Computed values

PET-OMAD-S (machine-learned potential) run on rhombohedral Hg₄SSeTe₂ [R3m] finished: Hill shear modulus = 12.21 GPa, VRH Young's modulus = 33.58 GPa, C11 = 64.95 GPa, C12 = 34.48 GPa, C13 = 32.18 GPa, C33 = 75.68 GPa
PET-MAD-S 1.6 (machine-learned potential) run on tetragonal GaAl₂As₃ [I-4m2] finished: Hill shear modulus = 39.85 GPa, VRH Young's modulus = 99.70 GPa, Poisson's ratio ν_H in the Hill approximation = 0.251, hardness (Vickers, empirical estimate) = 6.017 GPa, aggregate compressional wave velocity V_P = 5.335 km s⁻¹, S-wave velocity of the polycrystalline material = 3.076 km s⁻¹
DFT-PBEsol run on Pb3SSe2 [P-3m1] finished: Hill shear modulus = 31.10 GPa, VRH Young's modulus = 78.70 GPa, C11 = 95.46 GPa, C12 = 28.82 GPa, C13 = 43.59 GPa
MACE-MPA-0 (machine-learned potential) run on monoclinic PdNi₃Si₄ [Pm] finished: Hill shear modulus = 69.70 GPa, VRH Young's modulus = 182.4 GPa, Poisson's ratio ν_H in the Hill approximation = 0.308, aggregate compressional wave velocity V_P = 6.259 km s⁻¹, S-wave velocity of the polycrystalline material = 3.294 km s⁻¹, Debye temperature from elastic wave velocities = 469.3 K